First-principles data

Compound, Space group, Case, Functional, Remark, Result
Ti₄SnBiN₂ (112̄0), P6̄m2, slab thickness = 8.0 Å, GGA-PBEsol, -, surface energy 1.5 J/m2
K₂PdCdHgCl₈, Cm, -, r²SCAN, -, formation energy -1.3 eV/atom
CdI2-type silicon(IV) sulfide, P3̄m1, "Nb on the Si site, dopant: Nb, 6.25%", HSE06+D3(BJ), -, net spin moment of the cell 1 μB; largest spin moment on one atom 0.578 μB
Mn₅Co₂ (001), C2/c, slab thickness = 12.4 Å, GGA-PBEsol, doubtful, surface energy 3.6 J/m2
Mo₆PtNi, P4/mmm, "neutral Ni-site vacancy, 32-atom supercell", r²SCAN, -, density of states within about 0.4 eV of the Fermi level 0.867 states/eV per atom
HfV₂B₆, P3̄1m, "C on the B site, sublattice concentration 1/18", r²SCAN, -, density of states within about 0.4 eV of the Fermi level 0.436 states/eV per atom
Ta4Cr2C3, P3m1, "Nb substituting for Ta (site 4 of 4), 1 in 16", r²SCAN, -, density of states within about 0.4 eV of the Fermi level 0.414 states/eV per atom
NbNi₂ (001), I4/mmm, slab thickness = 11.7 Å, r²SCAN, "doubtful: the average over energy may be far from the value at the Fermi level itself, and can even change the other way", density of states within about 0.2 eV of the Fermi level 0.727 states/eV per atom
RbNbCl₆, R3̄m, -, HSE12s, -, calculated smallest direct gap 3.510 eV
ordered Ga₀.₂₅Al₀.₇₅As₀.₅Sb₀.₅, P4̄m2, "Sn on the Ga site, sublattice concentration 1/4", HSE, -, calculated widest gap near the Fermi level 1.221 eV; calculated gap between filled and empty levels 0.000 eV
Na₂SrSnCl₆, R3, "Ca on the Na site (site 1 of 2), sublattice concentration 1/8", r²SCAN, -, lattice constant a 7.282 Å; lattice constant c 18.41 Å; mean distance from the doped site to its 6 nearest neighbours 2.738 Å; change in volume per atom -0.172 %
Y₄AuAl₃ (110), P4/mmm, slab thickness = 5.0 Å, HSE, -, calculated band gap 0.0 eV
Sr₂O₅I, C2, -, r²SCAN, -, volume 18 Å³/atom
Ga₂S₂Te, I4₁md, -, r²SCAN, -, elastic constant C44 24.20 GPa; Poisson's ratio (Hill average) 0.200; longitudinal speed of sound in a polycrystal 3.782 km/s; transverse speed of sound in a polycrystal 2.315 km/s; elastic Debye temperature 256.9 K
Zr₅CSb₃, P6₃/mcm, "Na on the Zr site (17-fold site), sublattice concentration 1/20", GGA-PBEsol, -, substitution energy 2.1 eV
PtSSe, Cm, "2D sheet, 2-layer-thick film", SCAN+rVV10, doubtful, electron affinity 4.7 eV
Sc₂CoGa (110), Fm3̄m, slab thickness = 9.0 Å, DFT-LDA, not the ground state, density of states within about 0.2 eV of the Fermi level 0.789 states/eV per atom; largest spin moment on one atom 0.000 μB
Na6H2Cl3F, Cm, -, HSE, -, density 2.000 g/cm³; mean distance to the nearest neighbour 2.493 Å; lattice constant a 19.18 Å; lattice constant b 3.697 Å; lattice constant c 6.589 Å; β of the conventional cell 109.4 °
Ba₂MgAsSb (100), Cmc2₁, slab thickness = 7.1 Å, HSE, -, electron affinity 2.9 eV
RuSn₂, I4/mcm, -, HSE, -, density of states within about 0.4 eV of the Fermi level 0.444 states/eV per atom
LiCaTlSn, F4̄3m, -, PET-MAD-S 1.6 (machine-learned potential), -, volume 25 Å³/atom
ordered Sn₀.₅Ge₀.₅O₂, Cmmm, "Se on the O site (next to 2 Ge and 1 Sn), sublattice concentration 1/16", MACE-MPA-0+D3(BJ) (machine-learned potential), -, substitution energy 5.0 eV
Co₂AlGe₂ (0001), P3̄m1, slab thickness = 4.7 Å, DFT-LDA, doubtful: it includes the strain energy of another functional's geometry, surface energy 1.3 J/m2
Ni₄Cu₃Zn, I4/mmm, "In on the Zn site, sublattice concentration 1/4", HSE, -, substitution energy -0.2 eV